DFT results

| formula | space group | case | method | remark | result |
|---|---|---|---|---|---|
| polar orthorhombic (Pca21) Hf0.5Zr0.5O2 with Co on 6.25% of the cation sites and compensating vacancies on 3.12% of the O sites | - | stress-free, one quasi-random Hf15Zr15Co2O62 cell | r²SCAN+rVV10 | - | mean Born charge of cobalt 2.30 e; mean Born charge of hafnium 5.20 e; mean Born charge of zirconium 5.31 e; mean Born charge of oxygen -2.62 e |
| 8-formula-unit anatase TiO2 cell containing 2 Ba_Ti and 2 oxygen vacancies (V_O) | - | lowest-energy arrangement identified, zero stress, space group P-1 | DFT-PBEsol | not checked against measurements; the anatase cell is probably only metastable | CN_eff(Ba) 6.5; maximum atomic displacement of Ba relative to its ideal position 0.64 Å; maximum atomic displacement of O relative to its ideal position 1.53 Å |
| β-silicon nitride | - | O_{i}-O_{i} pair, charge -2, on the N site with 3 Si at 1.73 to 1.74 Å, atom: N with 1 N at 1.45 Å and 2 Si at 1.67 to 1.90 Å, part of the defect | PBEsol ΔSCF on r²SCAN geometries | such values missed their lab check | N 1s core-level shift with respect to the site-averaged pristine bulk value -1.23 eV |
| the fcc Ir(111) / 4 atomic planes of hcp Re(0001) / fcc Ir(111) junction | - | listed from the bottom up, strained by up to 1%, close-packed rows parallel, the two leads aligned | DFT-r2SCAN | an idealized interface | vertical distance between the facing atomic planes of Re and the Ir below it 2.16 Å; smallest nearest-neighbour Ir–Re separation between the lower iridium crystal and the rhenium 2.68 Å |
| displacement of 2 H2O from [Zn(H2O)6]²⁺(aq) by C3H6NO2⁻(aq) to form [Zn(C3H6NO2)(H2O)4]⁺(aq) | - | ligand, in any protonation state: β-alaninate | ωB97M-V/SMD//B3LYP-D4 with no outer waters | this method missed its lab check; the method's mean absolute error on like measurements is 8.1 log units | log10 of the stability constant at 25 °C 12.6; ΔG° of reaction at 25 °C -71.7 kJ mol⁻¹ |
| quartz (silica) | P3221, #154 | V_{O} defect, total spin moment of 0 μB in the 0 charge state and 1 μB in the -1 charge state | HISS | the same atoms are lower as another defect | configuration coordinate displacement ΔQ for the 0/-1 transition 4.47 amu^½ Å; maximum displacement of any atom between the q = 0 and q = -1 geometries 0.49 Å |
| 4H-silicon carbide | - | V_{Si}-V_{Si} pair, both on k sites of Si, spin moment 2 μB in charge state 0 and 3 μB in charge state -1 | DFT-r2SCAN | the same atoms are lower as another defect; the spin is unsure; may be a broken-symmetry spin state; from an extrapolated curve; such barriers missed their lab check, and real ones can be far lower | classical barrier for hole capture at charge state -1 (configuration-coordinate diagram) 0.66 eV |
| glassy Si4O5N2 | - | one Kr atom, saddle point at the diffusion bottleneck in one simulation cell, ring of 7 Si + 3 N + 4 O, center 2.1 Å from the nearest unperturbed host atom, closest contact d(Kr–O) = 2.56 Å | r²SCAN+rVV10 | a learned potential made the glass | Kr Bader charge 0.01 e; largest atomic displacement u_max (glass atoms only) 0.62 Å; strain energy E_strain of the host glass 1.47 eV |
| clean (0001) facet of Ru | - | reaction Hf(NMe2)4 → Hf(NMe2)3* + NMe2* (Hf(NMe2)4 = tetrakis(dimethylamido)hafnium) at a full inhibitor layer of hexanethiol (bound by HexSH → C6H13S* + ½ H2; 5.7 per nm²), 1.57 nm² slab cell, gas phase at 10 Pa | transition-state theory on r²SCAN+rVV10 | not checked against measurements; from a constrained structure, not a true saddle; the final products' energy is unknown; the inhibitors move aside, over an unknown barrier; with estimated vibrations | log10 of the net turnover frequency in s⁻¹ at 150 °C, neglecting competing reactions -97.7; log10 of the net turnover frequency in s⁻¹ at 250 °C, neglecting competing reactions -80.4; log10 of the net turnover frequency in s⁻¹ at 350 °C, neglecting competing reactions -68.5 |
| clean GaN(10-10) | - | O atom (in C2H5O; bonded to C, and to Ga of the surface) of reacted EtOH (split into C2H5O (on Ga) and H (on N)), coverage = 1.01/nm2 | PBEsol ΔSCF on r²SCAN+rVV10 geometries | its lab check passed, but had no case like this; other products may be lower | BE(O 1s) relative to E_vac of the surface prior to adsorption (single-line experimental calibration) 535.54 eV |
| clean RuAl(110) | - | C atom (in C4O4W; bonded to O and W, and to Ru of the surface) of reacted W(CO)6 (split into C4O4W (on Al and Ru) and 2 × CO (on Ru)), coverage = 1.00/nm2 | r²SCAN+rVV10 | other products may be lower | interatomic distance between bonded C and O atoms 1.22 Å; interatomic distance between bonded C and W atoms 2.16 Å; adsorbate–surface C–Ru bond length 1.98 Å; vertical position with respect to the top non-H surface atom prior to adsorption 1.8 Å |
| PtZr | Cmcm, #63 | r²SCAN geometry, a < c < b setting | r²SCAN+SOC | the lattice has imaginary phonons at 295 K in one or more functionals | ρλ along the a axis at constant λ 13.4 ×10⁻¹⁶ Ω m²; resistivity–mean free path product for transport along b, constant-λ approximation 27.5 ×10⁻¹⁶ Ω m²; c-axis ρ₀λ figure of merit in the constant-mean-free-path approximation 23.6 ×10⁻¹⁶ Ω m²; resistivity times electron mean free path (same λ for all states, from the directional mean of the conductivity) 19.6 ×10⁻¹⁶ Ω m² |
| hafnon (hafnium silicate) | - | N_{O} defect, charge +2, spin 1/2, about C1 symmetry, nucleus: N with 1 O at 1.41 Å, 1 Si at 1.84 Å and 1 Hf at 2.19 Å, part of the defect and with the most spin | PBEsol on HSE06 geometries | a lower, rearranged state exists | isotropic ¹⁴N hfcc 24.3 MHz; dipolar hyperfine coupling T of ¹⁴N (A∥ = A_iso + 2T) 36.5 MHz; ¹⁴N nuclear quadrupole coupling constant -5.91 MHz; atomic spin population (Voronoi partitioning) 0.695 electrons |
| pair of neutral Be and Cl atoms in vacuum | - | lowest state found, referenced to the free atoms | scalar-relativistic Hartree-Fock | not checked against measurements | V(r = 0.3 Å) 773.2 eV; V(r = 0.35 Å) 543.9 eV; V(r = 0.4 Å) 390.6 eV; V(r = 0.45 Å) 286.9 eV; V(r = 0.5 Å) 215.7 eV; V(r = 0.6 Å) 130.9 eV |
| SiHF3(ads) on Si-terminated WSi2(112), tetragonal phase | - | - | detailed balance with unit sticking on optB88-vdW//rev-vdW-DF2 | the same calculation in rev-vdW-DF2 missed its lab check on binding energies | log10(k_des/s⁻¹) at 200 °C 12.5; log10(k_des/s⁻¹) at 300 °C 12.9; log10(k_des/s⁻¹) at 400 °C 13.1 |
| clean molybdenum (110) versus OH-terminated amorphous SiO2 (4.1 OH/nm²) | - | initial uptake of MoCl5 after the inhibitor 1,3-dimethylimidazol-2-ylidene (100 Pa; a full layer wherever it stays), gas-phase precursor at a pressure of 10 Pa | transition-state theory on rev-vdW-DF2//r²SCAN+rVV10 (no better than guessing on published processes) | this method missed its lab check on sticking probabilities; first steps on ideal surfaces, not a film's selectivity; one patch of a glass that a learned potential made; the slab has a lower form; this approach missed its lab check on selectivity; uptake on Mo(110) may be too high; uptake on SiO2 may be too low | base-10 logarithm of the uptake rate on Mo(110) relative to SiO2 at 250 °C 0.0; base-10 logarithm of the uptake rate on Mo(110) relative to SiO2 at 400 °C 2.5 |
| NiPr2(g) dissociating to CH3CHNCH(CH3)2(g) and CH3(g) | - | parent molecule: diisopropylaminyl radical | CCSD(T)//ωB97X-D3(BJ) | not checked against measurements | D_0 0.74 eV |
| hexagonal La2O3 | P-3m1 | interstitial H next to interstitial H, charge -1, spin 1/2, about C2 symmetry | r²SCAN on HSE06 geometries | this charge is never the stable one | spin population summed over all H atoms 0.62 electrons; spin population summed over all La atoms 0.00 electrons; spin population summed over all O atoms 0.37 electrons |
| the gas-phase reaction MgCp2(PH3) → MgCp2 + PH3 | - | - | ωB97M(2)//PBE0-D3(BJ) | not checked against measurements; a ligand is only loosely held | bond dissociation enthalpy (BDE) at 298 K 6.7 kJ mol⁻¹ |
| the aqueous cleavage of the Ga-As bond of Ga(OH)2(H2O)-AsH2 (a cluster model of GaAs) by acid hydrolysis with H3O⁺ | - | no further explicit waters, etchant at 1 mol/L, hydrolysis | B3LYP-D4/C-PCM | this method missed its lab check; the metal has fewer neighbors than in many solids, so may react far more easily than its film; the metal may hold too few waters; with so few waters the separated reactants lie too high, so the etchant seems too reactive; ωB97M-V's barriers on metals are below measured ones | Gibbs free energy rise ΔG (25 °C, between the two barrier-defining points of ωB97M-V) 76.7 kJ mol⁻¹ |
| copper | Fm-3m, #225 | W_Cu-H_i pair, 108-atom host supercell | RPBE on rescaled r²SCAN geometries | not checked against measurements | Eb of the most stable configuration found (Eb > 0 for attraction) 0.198 eV |
| Mo(CO)6 (g) + 6 N2O (g) = Mo (s) + 6 CO2 (g) + 6 N2 (g) | - | - | optB88-vdW//rev-vdW-DF2 | this method missed its lab check, putting depositions too far uphill | reaction energy from total electronic energies -15.98 eV; thermodynamic driving force as ΔG of reaction at 200 °C, each gas at 1 bar -19.23 eV; thermodynamic driving force as ΔG of reaction at 300 °C, each gas at 1 bar -19.86 eV; thermodynamic driving force as ΔG of reaction at 400 °C, each gas at 1 bar -20.50 eV |
| glassy Hf2Si2O5N2 | - | reaction Si-N + H2O → Si-OH + H-N of one molecule with one Si-N bond, attack on Si bonded to 3 O and 1 N, at one 1.69 Å bond chosen for a low-energy TS, the leaving N linked to 1 Si and 3 Hf with angles of 95°, 97° and 138° to that bond | PBE0-D3(BJ) on r²SCAN+rVV10 geometries | the same calculation in r2SCAN+rVV10 missed its lab check on reaction energies; a learned potential made the glass; other bonds change too; the search is unsure in glasses with a metal; the attacked bond doesn't fully break | energy of reaction from the separated gas molecule and glass, negative when energetically favored -0.57 eV |
| Al2O3 on As-terminated GaAs(001) | - | mean line of the regular Al atoms inside the amorphous Al2O3 in a stack | PBEsol on HSE06 geometries | one small model of the interface; the frozen core made Al's shifts 12% off in test molecules | standard deviation of per-atom Al 2p shifts in the initial-state approximation 0.40 eV |